Ca₂Ir₃Al₉ (space group #63) / r2SCAN / net spin moment: 0.00 μB per atom
Cu2HgSnTe4 (space group I-42m) / r²SCAN+rVV10 / net spin moment: 0.00 μB per atom
BaGaGe (space group #194) / r2SCAN / net spin moment: 0.00 μB per atom
BiGa3Se2 (space group I4/mmm) / r²SCAN+rVV10 / net spin moment: 0.00 μB per atom
Sc₂BiSe (space group #187) / r²SCAN+rVV10 / net spin moment: 0.00 μB per atom
LiCd₂InSe₄ (space group #8) / r2SCAN / net spin moment: 0.00 μB per atom
Mg₁₃In₃ (space group #187) / r2SCAN / net spin moment: 0.00 μB per atom
ZrAuZn₂ (space group #225) / r2SCAN / net spin moment: 0.00 μB per atom
rhombohedral bismuth ferrite (space group #161) / r²SCANh / net spin moment: 0.00 μB per atom; vs experiment: BiFeO3 (perovskite): saturation moment per atom 0.01 μB (in a saturating field, 5 K, weak ferromagnetism of canted antiferromagnet, epitaxial film, SQUID magnetometry)
Ta24VW7 (space group Fmmm) / r2SCAN (remark: the magnetic order is undecided) / net spin moment: 0.04 μB per atom
Y₃ZrN₄ (space group #65) / r2SCAN / net spin moment: 0.00 μB per atom
CaZn31O16Se16 (space group C2) / r²SCANh / net spin moment: 0.00 μB per atom
SmPt₄Al₆ (space group #187) / MS2 (remark: 4f moments left out) / net spin moment: 0.00 μB per atom
OsSbTe (space group #14) / r²SCAN+rVV10 / net spin moment: 0.00 μB per atom
ScSe₂S (space group #11) / r²SCAN+rVV10 / net spin moment: 0.00 μB per atom
NbSeCl3 (space group P2/c) / r²SCAN+rVV10 / net spin moment: 0.00 μB per atom
Li5RhZn2 (space group Pbam) / r2SCAN / net spin moment: 0.00 μB per atom
Bi₃ScS₆ (space group #148) / HSE06+D3 / net spin moment: 0.00 μB per atom
InAlN₂ (space group #33) / r2SCAN / net spin moment: 0.00 μB per atom
Nb20Ge14C (space group P31m) / r2SCAN / net spin moment: 0.00 μB per atom
clinopyroxene CaZnGe₂O₆ (space group #15) / HSEsol / net spin moment: 0.00 μB per atom
Mg₇Al₈SnO₈N₈ (space group #1) / HSE06 / net spin moment: 0.00 μB per atom
CaHf₄Se₈ (space group #166) / r²SCAN+rVV10 / net spin moment: 0.00 μB per atom
Ac3Al5O12 (space group Ia-3d) / HSE06 / net spin moment: 0.00 μB per atom